Calculated properties

Calculations on the (1 0 2) facet of Ba2BiF2 (I4/mmm) with r2SCAN+rVV10 yield a surface energy of 0.56 J/m².

With a learned potential, harmonic, on a structure that the potential relaxed and DFT didn't, we obtain for RbMg2BiSe (Cmmm) a lowest optical phonon at Γ (negative if imaginary) by a learned potential of 19 cm⁻¹, a highest phonon at Γ without the LO shift by a learned potential of 326 cm⁻¹, a lowest phonon among the waves that double the cell (negative if imaginary) by a learned potential of -20 cm⁻¹, a most imaginary phonon (negative, or 0 if there is none) by a learned potential of -20 cm⁻¹ and a top of the phonon spectrum by a learned potential of 326 cm⁻¹.